DFT results

DFT (r2SCAN) predicts that a Ga atom (bonded to 4 O; 2.87 Å from the defect) at an O vacancy (charge +2; the missing O was bonded to 1 Ga and 2 Zn; nearest metals Zn at 2.0 Å, Zn at 2.0 Å, Ga at 2.6 Å, Ga at 2.9 Å and In at 3.7 Å) in amorphous-phase InGaZnO4 (remark: such values missed their lab check; a learned potential made the glass; includes a lasting rearrangement of the glass) has a ⁷¹Ga QCC (C_Q) of -25.6 MHz and an electric-field-gradient (EFG) asymmetry η of 0.64.